{"compound": "zinc-blende SiGe", "method": "DFT-PBEsol", "remark": "doubtful", "energy of mixing from Ge and Si in the Fd-3m structure [meV/atom]": 25.28}
{"compound": "Si3Ge", "space_group": "P-4m2", "method": "DFT-PBEsol", "remark": "doubtful", "energy of mixing from Ge and Si in the Fd-3m structure [meV/atom]": 14.03}
{"compound": "cubic Si5Ge3", "space_group": "No. 215", "method": "DFT-PBEsol", "remark": "doubtful: it includes the strain energy of another functional's geometry", "energy of mixing from Ge and Si in the Fd-3m structure [meV/atom]": 13.59}
{"compound": "cubic SiGe7", "space_group": "No. 215", "method": "GFN1-xTB (tight binding)", "energy of mixing from Ge and Si in the Fd-3m structure [meV/atom]": -19.03}